At the r²SCAN level, an O atom (bonded to 1 In, 1 Ga and 2 Zn; to 1 In, 1 Ga and 1 Zn without the defect; 3.95 Å from the defect) at an O vacancy (charge +2; the missing O was bonded to 1 In and 3 Zn; nearest metals Zn at 2.1 Å, In at 2.2 Å, Zn at 2.7 Å, Zn at 2.8 Å and Ga at 3.3 Å) in amorphous InGaZnO4 of low density (5.53 g/cm³) (remark: such values missed their lab check; a learned potential made the glass) shows a ¹⁷O NMR quadrupolar coupling parameter C_Q of -2.66 MHz and an asymmetry parameter of the nuclear quadrupole interaction of 0.47.

According to HSE06 on r2SCAN geometries, an O atom (bonded to 3 In and 1 Zn; to 2 In, 1 Ga and 1 Zn without the defect; 2.71 Å from the defect) at an O vacancy (charge +2; the missing O was bonded to 3 In and 1 Zn; nearest metals In at 2.2 Å, In at 2.2 Å, In at 2.4 Å, Zn at 2.9 Å and In at 3.6 Å) in amorphous In-Ga-Zn oxide (In:Ga:Zn = 2:1:1) (remark: such values missed their lab check; a learned potential made the glass; includes a lasting rearrangement of the glass) has a ¹⁷O NMR quadrupolar coupling parameter C_Q of 2.24 MHz.

At the r²SCAN level, an O atom (bonded to 4 In at 2.09 to 2.28 Å) in amorphous In-Ga-Zn oxide (In:Ga:Zn = 10:1:1) (defect-free, quenched sample 1) (remark: such values missed their lab check; a learned potential made the glass) shows a ¹⁷O NMR quadrupolar coupling parameter C_Q of -2.72 MHz and an asymmetry parameter of the nuclear quadrupole interaction of 0.18.

According to r2SCAN with semicore states, an O atom (bonded to 3 In and 1 Zn at 1.94 to 2.28 Å) in amorphous In-Ga-Zn oxide (In:Ga:Zn = 4:1:1) (defect-free, quenched sample 3) (remark: such values missed their lab check; a learned potential made the glass) has a ¹⁷O NMR quadrupolar coupling parameter C_Q of 3.59 MHz.

At the r²SCAN level, an O atom (bonded to 2 In and 2 Zn; 2.81 Å from the defect) at an O vacancy holding two H (charge 0; as two H on metals; the missing O was bonded to 1 In, 1 Ga and 2 Zn; nearest metals Zn at 1.9 Å, Ga at 1.9 Å, Zn at 2.2 Å, In at 2.8 Å and Ga at 3.4 Å) in a-InGaZnO (In:Ga:Zn = 3:1:2) (remark: such values missed their lab check; a learned potential made the glass) shows a ¹⁷O NMR quadrupolar coupling parameter C_Q of -1.17 MHz and an asymmetry parameter of the nuclear quadrupole interaction of 0.82.

At the LAK on r2SCAN geometries level, an O atom (bonded to 3 Ga at 1.85 to 1.95 Å) in a-GaZnO (Ga:Zn = 2:1) (quenched sample no. 1, free of defects) (remark: such values missed their lab check; a learned potential made the glass) shows a ¹⁷O NMR quadrupolar coupling parameter C_Q of 6.11 MHz.

According to r²SCAN, an O atom (bonded to 2 In and 2 Zn; 3.78 Å from the defect) at an O vacancy holding two H (charge +2; as one H on metal and a hydroxyl; the missing O was bonded to 1 In, 2 Ga and 1 Zn; nearest metals Zn at 1.8 Å, In at 2.0 Å, Ga at 2.4 Å, Ga at 2.8 Å and Ga at 3.2 Å) in a-InGaZnO (In:Ga:Zn = 1:2:1) (remark: such values missed their lab check; a learned potential made the glass; includes a lasting rearrangement of the glass) has a ¹⁷O NMR quadrupolar coupling parameter C_Q of 1.46 MHz and an asymmetry parameter of the nuclear quadrupole interaction of 0.77.

At the LAK on r2SCAN geometries level, an O atom (bonded to 4 In; 2.93 Å from the defect) at interstitial H (charge +1; as a hydroxyl; nearest metals In at 2.6 Å, In at 2.6 Å, In at 2.6 Å, In at 3.1 Å and In at 3.5 Å) in amorphous In2O3 (remark: such values missed their lab check; a learned potential made the glass; the sign means little, as η is near 1) shows a ¹⁷O NMR quadrupolar coupling parameter C_Q of 1.54 MHz.

At the r²SCAN level, an O atom (bonded to 1 In and 2 Ga; 3.35 Å from the defect) at an O vacancy (charge +2; the missing O was bonded to 1 In and 2 Ga; nearest metals Ga at 2.4 Å, In at 2.5 Å, Ga at 2.9 Å, Ga at 2.9 Å and Ga at 3.3 Å) in a-InGaZnO (In:Ga:Zn = 1:4:1) (remark: such values missed their lab check; a learned potential made the glass) shows a ¹⁷O NMR quadrupolar coupling parameter C_Q of 5.21 MHz and an asymmetry parameter of the nuclear quadrupole interaction of 0.36.

According to HSE06 on r2SCAN geometries, an O atom (bonded to 1 In, 1 Ga and 1 Zn; 3.86 Å from the defect) at interstitial H (charge -1; as a hydroxyl; nearest metals Zn at 2.5 Å, In at 2.6 Å, Ga at 2.6 Å, Zn at 2.6 Å and Zn at 2.7 Å) in a-InGaZnO (In:Ga:Zn = 2:1:2) (remark: such values missed their lab check; a learned potential made the glass; it may ionize in a larger cell; metals trap two of the electrons, and in HSE06 such forms are almost never as stable as charge +1) has a ¹⁷O NMR quadrupolar coupling parameter C_Q of 3.25 MHz.

According to LAK on r2SCAN geometries, an O atom (bonded to 1 In and 3 Zn; 3.73 Å from the defect) at an O vacancy (charge +2; the missing O was bonded to 3 Ga; nearest metals Ga at 1.9 Å, Ga at 1.9 Å, Ga at 2.4 Å, Zn at 2.7 Å and Zn at 3.1 Å) in amorphous In-Ga-Zn oxide (In:Ga:Zn = 1:3:2) (remark: such values missed their lab check; a learned potential made the glass) has a ¹⁷O NMR quadrupolar coupling parameter C_Q of 2.08 MHz.

According to r²SCAN, an O atom (bonded to 2 In and 1 Ga at 1.88 to 2.26 Å) in a-InGaZnO (In:Ga:Zn = 4:2:3) (quenched sample no. 6, free of defects) (remark: such values missed their lab check; a learned potential made the glass) has a ¹⁷O NMR quadrupolar coupling parameter C_Q of 3.40 MHz and an asymmetry parameter of the nuclear quadrupole interaction of 0.58.

According to HSE06 on r2SCAN geometries, an O atom (bonded to 3 In and 1 Zn at 2.00 to 2.35 Å) in a-InZnO (In:Zn = 1:1) (quenched sample no. 2, free of defects) (remark: such values missed their lab check; a learned potential made the glass) has a ¹⁷O NMR quadrupolar coupling parameter C_Q of 2.10 MHz.

According to LAK on r2SCAN geometries, an O atom (bonded to 4 Zn; 3.21 Å from the defect) at an O vacancy holding one H (charge +1; as H on metal; the missing O was bonded to 2 In and 2 Zn; nearest metals In at 2.1 Å, Zn at 2.2 Å, In at 2.5 Å, Zn at 2.7 Å and Zn at 2.7 Å) in a-InZnO (In:Zn = 1:3) (remark: such values missed their lab check; a learned potential made the glass) has a ¹⁷O NMR quadrupolar coupling parameter C_Q of 4.30 MHz.

At the HSE06 on r2SCAN geometries level, an O atom (bonded to 3 In and 1 Zn at 1.99 to 2.23 Å) in a-InZnO (In:Zn = 5:1) (quenched sample no. 2, free of defects) (remark: such values missed their lab check; a learned potential made the glass) shows a ¹⁷O NMR quadrupolar coupling parameter C_Q of 2.48 MHz.

At the r²SCAN level, an O atom (neighbours In at 2.17 Å (which has 6 O), In at 2.20 Å (3 O), In at 2.23 Å (6 O), In at 2.34 Å (6 O); 3.5 Å from the defect) at an O vacancy (charge 0; the missing O was bonded to 3 In; nearest metals In at 1.7 Å, In at 1.8 Å, In at 2.8 Å, In at 3.3 Å and In at 3.7 Å) in amorphous In-Zn oxide (In:Zn = 2:1) (remark: such values missed their lab check; a learned potential made the glass) shows a ¹⁷O NMR quadrupolar coupling parameter C_Q of -2.61 MHz and an asymmetry parameter of the nuclear quadrupole interaction of 0.78.

According to r²SCAN, an O atom (bonded to 2 In and 2 Zn at 1.90 to 2.38 Å) in a-InGaZnO (In:Ga:Zn = 3:1:1) (quenched sample no. 1, free of defects) (remark: such values missed their lab check; a learned potential made the glass) has a ¹⁷O NMR quadrupolar coupling parameter C_Q of 2.37 MHz and an asymmetry parameter of the nuclear quadrupole interaction of 0.51.

According to LAK on r2SCAN geometries, an O atom (bonded to 1 Ga and 3 Zn; 2.81 Å from the defect) at interstitial H (charge -1; as H on metal; nearest metals Zn at 1.7 Å, Zn at 1.8 Å, Zn at 2.2 Å, Zn at 2.7 Å and Zn at 2.9 Å) in amorphous In-Ga-Zn oxide (In:Ga:Zn = 1:1:4) (remark: such values missed their lab check; a learned potential made the glass; usually not the lowest form at this charge) has a ¹⁷O NMR quadrupolar coupling parameter C_Q of -1.28 MHz.

At the HSE06 on r2SCAN geometries level, an O atom (bonded to 1 In and 2 Ga; 3.03 Å from the defect) at an O vacancy holding one H (charge +1; as H on metal; the missing O was bonded to 3 In and 1 Ga; nearest metals Ga at 1.8 Å, In at 2.3 Å, In at 2.4 Å, Ga at 3.2 Å and In at 3.3 Å) in a-InGaO (In:Ga = 1:1) (remark: such values missed their lab check; a learned potential made the glass) shows a ¹⁷O NMR quadrupolar coupling parameter C_Q of 6.04 MHz.

At the LAK on r2SCAN geometries level, an O atom (bonded to 3 Ga at 1.79 to 2.22 Å) in amorphous Ga₂O₃ (a-Ga₂O₃) (quenched sample no. 2, free of defects) (remark: such values missed their lab check; a learned potential made the glass) shows a ¹⁷O NMR quadrupolar coupling parameter C_Q of 5.33 MHz.

At the LAK on r2SCAN geometries level, an O atom (bonded to 1 In and 2 Ga; 2.81 Å from the defect) at interstitial H (charge -1; as a hydroxyl; nearest metals Zn at 2.4 Å, Zn at 2.4 Å, Zn at 2.6 Å, Ga at 2.7 Å and Ga at 2.8 Å) in a-InGaZnO (In:Ga:Zn = 1:3:6) (remark: such values missed their lab check; a learned potential made the glass; metals trap two of the electrons, and in HSE06 such forms are almost never as stable as charge +1; includes a lasting rearrangement of the glass) shows a ¹⁷O NMR quadrupolar coupling parameter C_Q of 5.16 MHz.

At the LAK on r2SCAN geometries level, an O atom (bonded to 3 Ga; 2.60 Å from the defect) at an O vacancy holding two H (charge +2; as one H on metal and a hydroxyl; the missing O was bonded to 3 Ga; nearest metals Ga at 2.0 Å, Ga at 2.2 Å, Ga at 2.6 Å, Ga at 3.2 Å and Ga at 3.4 Å) in a-InGaO (In:Ga = 1:5) (remark: such values missed their lab check; a learned potential made the glass) shows a ¹⁷O NMR quadrupolar coupling parameter C_Q of 5.24 MHz.

According to HSE06 on r2SCAN geometries, an O atom (bonded to 2 In and 2 Zn; 3.54 Å from the defect) at an O vacancy holding one H (charge -1; as H on metal; the missing O was bonded to 1 In and 3 Zn; nearest metals In at 1.9 Å, Zn at 1.9 Å, Zn at 2.3 Å, Zn at 2.4 Å and Zn at 3.6 Å) in a-InZnO (In:Zn = 1:2) (remark: such values missed their lab check; a learned potential made the glass; it may ionize in a larger cell; metals trap two of the electrons, and in HSE06 such forms are almost never as stable as charge +1) has a ¹⁷O NMR quadrupolar coupling parameter C_Q of -1.75 MHz.

At the LAK on r2SCAN geometries level, an O atom (of a hydroxyl; neighbours Zn at 1.99 Å (which has 4 O), In at 2.17 Å (5 O), In at 2.59 Å (6 O); H at 1.010 Å; 1.01 Å from the defect) at interstitial H (charge +1; as a hydroxyl; nearest metals Zn at 2.4 Å, In at 2.6 Å, In at 2.7 Å, Zn at 2.8 Å and Ga at 2.9 Å) in a-InGaZnO (In:Ga:Zn = 2:2:1) (remark: such values missed their lab check; a learned potential made the glass) shows a ¹⁷O NMR quadrupolar coupling parameter C_Q of -3.49 MHz and an asymmetry parameter of the nuclear quadrupole interaction of 0.41.